Simulation summary

Compound, System, Method, Remark, Passivation reaction energy (negative if exothermic) exchanging atoms with F2 molecules and O2 molecules (Fermi level at mid-gap of monolayer MoS2) [eV]
F_O at a singly Si-coordinated O dangling-bond site near the amorphous SiO2/1L-MoS2 interface, "z = 1.5 Å into amorphous SiO2, with z = 0 at interface 1", HISS, one site in one model; not checked against measurements, -2.98